Co_Al at the RhAl(110)/α-quartz SiO2(0001) coincidence interface with O-terminated SiO2, substituting on the most compressed Al site, one solute atom per 1.25 nm², matched at 10:6 surface cells, rotated by 0°, SiO2 strained by 0.9% and -1.1% by r²SCAN (remark: not checked against measurements; an idealized interface, with no sites tried inside the SiO2; the partner has distorted) → segregation energy from a substitutional site in bulk RhAl (negative if bound) 1.91 eV